First-principles data

Q: What does r²SCAN give for an In atom (bonded to 4 O and 1 H; to 5 O without the defect; 2.45 Å from the defect) at an O vacancy holding two H (charge 0; as two H on metals; the missing O was bonded to 4 In; nearest metals In at 2.1 Å, In at 2.3 Å, In at 2.3 Å, In at 2.5 Å and Zn at 3.5 Å) in underdense amorphous InGaZnO₄ of density 5.53 g/cm³ (remark: not checked against measurements; a learned potential made the glass; the structure isn't a minimum in HSE06; with the core hole its sign may differ)?
A: The In 1s BE shift (initial state only) vs. mean In BE of the defect-free film is 0.14 eV and the change in the atom's initial-state In 1s binding energy on introducing the defect is 0.34 eV.

Q: What does r2SCAN + Boltzmann transport give for A15 AlMo₃ (space group Pm-3n, #223) (remark: this method missed its lab check)?
A: The electron mean free path at 295 K, ρλ/ρph is 6.77 nm and the current-weighted electron MFP at 295 K is 7.29 nm.

Task: estimate the r2SCAN-D4//ωB97X-D3(BJ) result for gaseous YCl3(C2H4) (name: trichloro(ethylene)yttrium) (remark: not checked against measurements).
Answer: ionization energy without geometry relaxation 10.26 eV, VEA 1.08 eV, AEA 1.98 eV and anion vertical electron detachment energy (VEDE) 2.80 eV

Task: estimate the r2SCAN-D4//ωB97X-D3(BJ) result for the gas-phase dissociative electron attachment e⁻ + HfI(NMe2)2 → HfI(NMe2)⁻ + NMe2 (remark: not checked against measurements).
Answer: Eth (thermochemical, 0 K) 3.26 eV

Task: estimate the r2SCAN with spin–orbit coupling result for cubic CuPt₇ (space group Fm-3m, #225) (r2SCAN structure).
Answer: average carrier speed at the Fermi level 4.63 ×10⁵ m/s

Task: estimate the PBEsol result for the Mg_Cu substitution at the CSL Σ5 (310)[001] symmetric tilt boundary in θ CuAl₂ (one solute atom per 0.91 nm²) (remark: not checked against measurements).
Answer: free-surface minus interface segregation energy per solute atom (Rice-Wang, negative = embrittling), with the most stable site on either fracture surface -1.68 eV

Q: What does rev-vdW-DF2 on r2SCAN+rVV10 geometries give for the reaction Si-H + H2 → Si-H + H2 of one molecule with one Si-H bond in hydrogenated amorphous SiC with 42 atomic percent hydrogen (simulated as Si₄₀C₄₄H₆₀) (at one 1.48 Å bond picked as typical, with the attacked Si bonded to H at 1.48, C at 1.84, C at 1.88 and C at 1.95 Å, and the leaving H to 1 Si) (remark: barely checked against measurements; the glass is a bond-switching model; other bonds change too; probably about 0.2 eV too low, to judge by coupled cluster on molecules)?
A: The ΔE‡ (relative to the separated gas molecule and glass) is 2.78 eV and the reaction barrier measured from the molecule's most stable state beside the bond is 2.67 eV.

Task: estimate the r2SCAN + T-matrix and Boltzmann transport result for the Ge_P defect in zinc-blende AlP (charge -1, no free-carrier scattering, 1e20 defects/cm³) (remark: this method missed its lab check on dopants that give free carriers).
Answer: κL (300 K, defect mass perturbation only) 67.3 W/(m K)